According to r2SCAN+SOC, FrCrSe2 in R3m has a magnetic moment of 0.75 μB/atom.
At the BEEF-vdW level, a two-dimensional (2D) nanosheet of CuC4N2H4Cl2 in #12 (3-layer) (remark: doubtful: the run may have ended in a false, metastable or unconverged electronic or spin state) shows a conduction band minimum below the vacuum level of 5.40 eV.
According to GGA-PBEsol, Rb2NaIrBr6 in #164 has a computed bandgap of 1.67 eV.
According to r2SCAN+rVV10, a neutral interstitial oxygen atom in MgNiF5 in #15 (relative to the pure elements, supercell of 28 atoms) (remark: not the ground state; doubtful: it includes the strain energy of another functional's geometry) has a formation enthalpy of 2.18 eV.
According to AM05, a neutral strontium interstitial in SrAu3Ge in #12 (calculated in a cell of 30 atoms) (remark: doubtful: the average over energy may be far from the value at the Fermi level itself, and can even change the other way) has a density of states N(E) averaged over approximately EF ± 0.4 eV of 0.368 states/eV per atom.
According to r²SCAN, the chalcopyrite copper gallium telluride (1 1 0) surface (8.5 Å thick) (remark: doubtful: it includes the strain energy of another functional's geometry) has a surface energy per unit area of 0.37 J m-2.
According to r²SCAN, indium substituting for silicon in Ge11Si in #5 (on 1 of 4 sublattice sites) (remark: doubtful) has a substitution energy E_sub of 0.50 eV.
According to GGA-PBEsol, a neutral vanadium-on-cobalt antisite in half-Heusler VCoGe (relative to the pure elements, supercell of 24 atoms) has a formation enthalpy of 3.93 eV.
At the r²SCAN level, the (101) surface of PdTl2 in I4/mcm (4.4 Å film) shows a WF of 3.89 eV.
According to r²SCAN, a neutral arsenic-site vacancy (site 3 of 4) in Ga2AlPAs2 in #5 (calculated in a cell of 48 atoms) has an average outward displacement of the defect's nearest neighbors of -0.159 Å and a largest host-atom relaxation distance of 0.548 Å.
At the GGA-PBEsol level, Co11Pd3Ni2 in Pm shows a density of states N(E) averaged over approximately EF ± 0.4 eV of 0.955 states/eV per atom, a spin polarisation in the vicinity of the Fermi level of -63.55 % and a maximum spin magnetic moment on a single atom of 1.852 μ_B.
At the r2SCAN+SOC level, the Sr2GaSbP (1 0 0) surface in #11 (7.0 Å thick) shows a density of states N(E) averaged over approximately EF ± 0.2 eV of 0.278 states/eV per atom.
According to mBEEF, a neutral In-on-Mg antisite (9-fold site) in SrMg5In2 in Immm (24-atom cell) has a density of states N(E) averaged over approximately EF ± 0.4 eV of 0.352 states/eV per atom.
According to GGA-PBEsol, the LiGdO2 (1 0 0) surface in #62 (11.3 Å thick) has a maximum spin magnetic moment on a single atom of 6.774 μ_B.
According to HSE, aluminum substituting for nickel in LaNiSb2 in #129 (x_Al = 25%) has a density of states N(E) averaged over approximately EF ± 0.4 eV of 0.405 states/eV per atom.
According to HSEsol, the (010) surface of SiGe in Fmmm (14.3 Å film, hydrogen-capped) has a conduction band minimum below the vacuum level of 3.70 eV.